Simulation summary

| crystal | symmetry | expt. | theory | formation energy [eV per atom] |
|---|---|---|---|---|
| CrRh6In5 | Cmmm | - | r2SCAN | -0.46 |
| Hf3N2 | P-3m1 | - | r2SCAN | -1.51 |
| Ni9GaGe2 | P4/mmm | - | r2SCAN | -0.26 |
| FrPaB2O6 | Pmn21 | - | r2SCAN | -2.99 |
| Ti6CuGa2 | P-62m | - | r2SCAN | -0.29 |
| Zr2AgGa2 | P4/mbm | - | r2SCAN | -0.51 |
| Na2Sr5Cl12 | C2/m | - | r²SCAN+rVV10 | -2.71 |
| MoMnSb | F-43m | - | r2SCAN | 0.13 |
| C18H14N2O4Zn | C2/c | - | r²SCAN+rVV10 | -0.24 |
| Ag2CuPdCl6 | P1 | - | r²SCAN+U+rVV10 | -0.62 |
| Pt6CdSn | P4/mmm | - | r2SCAN | -0.33 |
| CuAl | P-6m2 | CuAl (η2, C2/m): formation enthalpy -39.9 kJ/mol | r2SCAN | -0.14 |
| C8H9FN6O | P-1 | - | r²SCAN+rVV10 | -0.26 |
| ScCo2B6 | Immm | - | r2SCAN | -0.42 |
| Fe3AuO | Cmcm | - | r2SCAN | -0.34 |
| Ti6VIn | R-3m | - | r2SCAN | -0.10 |